According to derived from HSE06, and from the study of a defect (r2SCAN, against HSE06's band edges), a substitutional silicon impurity at the aluminum site in CdInAlGeP₄ (space group No. 7) has an ionized donor formation energy with the Fermi level at the conduction band minimum of 1.36 eV. At the HSE06 level, Ru₂Se₃S (space group No. 4) shows a total magnetic moment per atom of 0.00 μB/atom. At the r²SCAN level, CaNi₃Rh₂ (space group No. 191) shows a cell volume per atom of 14.9 Å³ per atom. At the r²SCAN level, Pb₂Pa₂O₇ (space group No. 227) shows a formation enthalpy of -2.86 eV per atom. According to r2SCAN+rVV10, KSr4Ti2Ta6Ru16Sn8 (space group I4mm) has a formation enthalpy of -0.47 eV per atom. At the r²SCAN level, V₄₈Ga₁₅BC₁₆ (space group No. 25) shows a cell volume per atom of 11.9 Å³ per atom. At the r²SCAN level, Ga2Ti4O9 (space group C2/c) shows a shear modulus of elasticity of 56 GPa and a tensile modulus of 147 GPa. At the r²SCAN level, Y₇SnN₇ (space group No. 123) shows a cell volume per atom of 15.6 Å³ per atom.